DFT results

We ran r2SCAN+D4 on AgGaP2S6 in C2 and found that its ρ is 3.48 g/cm^3 and its energy relative to competing phases is 23 meV per atom. We ran r²SCAN on calcite-type AlBO₃ in No. 167 and found that its ρ is 3.60 g/cm^3, its energy relative to competing phases is 2 meV per atom and its cohesive energy is 6.62 eV per atom. When Ti₂LaNaO₆ in No. 146 is calculated with r²SCAN, the ρ is 5.08 g/cm^3, the energy relative to competing phases is 23 meV per atom and the cohesive energy is 6.46 eV per atom. We ran r²SCAN on BaSc₂Se₄O₁₂ in No. 2 and found that its ρ is 4.05 g/cm^3, its energy relative to competing phases is -22 meV per atom and its cohesive energy is 4.83 eV per atom. When NbZn₇Hg₂₄Se₃₂ in No. 121 is calculated with r2SCAN+rVV10, the ρ is 7.46 g/cm^3, the energy relative to competing phases is 56 meV per atom, the cohesive energy is 2.27 eV per atom and the density of states at the Fermi energy is 0.05 per eV per atom. When Co₅FeGe₃ in No. 193 is calculated with r²SCAN, the ρ is 9.01 g/cm^3, the energy relative to competing phases is 145 meV per atom, the cohesive energy is 4.43 eV per atom and the density of states at the Fermi energy is 0.48 per eV per atom. We ran r²SCAN on YNiGa5 in P4/mmm and found that its ρ is 6.84 g/cm^3, its energy relative to competing phases is 23 meV per atom, its cohesive energy is 3.76 eV per atom and its density of states at the Fermi energy is 0.37 per eV per atom. When Cd₇Cu₁₆PbSi₈S₃₂ in No. 8 is calculated with HSE06, the ρ is 4.30 g/cm^3 and the energy relative to competing phases is 5 meV per atom.